perovskite-phase CaTiO3 with 1 tungsten substituted for titanium and 1 calcium vacancy for every 8 formula units, lowest arrangement found, stress-free, space group P1, pseudocubic axes a ≤ b ≤ c by GGA-PBEsol (remark: not checked against measurements; the perovskite cell's tilts and polarity may come from its cation order) -> average bond angle at anions shared by neighboring octahedra 154.9 °, maximum deviation of the cell angles from 90° 1.2 °